First-principles data

PBEsol gives rhombohedral MgCN₂ (magnesium carbodiimide) in R-3m, No. 166 (biaxial ε∥ = -2%, (0001) plane) a theoretical electronic band gap of 3.47 eV.
HSE06 predicts that trigonal YAgS₂ in P-3m1, No. 164 (lattice fixed to that of YAgSe₂) has a theoretical electronic band gap of 2.85 eV.
PET-OMAD-S (machine-learned potential) gives CaGa2Si2 in P63/mmc an incompressibility of 58 GPa.
HSE06 predicts that monoclinic Mg₂Bi₂O₇ in C2/m, No. 12 has an average electron effective mass of 0.29 m0.
PBEsol predicts that rhombohedral Ga₅P₃Sb₂ in R3m, No. 160 (uniaxial [11-20] strain of -0.8%) has a unit cell dimension c of 49.68 Å, a density ρ of 4.897 g cm⁻³, an average distance from each atom to its closest neighbor of 2.406 Å, a minimum first-shell distance around Ga of 2.343 Å, a d_max from Ga to its first coordination shell of 2.641 Å and a mean transverse strain ε_trans of 0.194 %.
MACE-MPA-0 (machine-learned potential) gives monoclinic Lu₆As₂PSb₃ in C2/m, No. 12 a ΔEf of -1.24 eV per atom.
DD-r2SCANH gives monoclinic MgCd₂PClI₂ in Pm, No. 6 a theoretical electronic band gap of 3.16 eV.
LDA gives orthorhombic Ti₂PtAl₃ in Cmmm, No. 65 a density of states within about 0.2 eV of the Fermi energy of 0.677 states/eV per atom.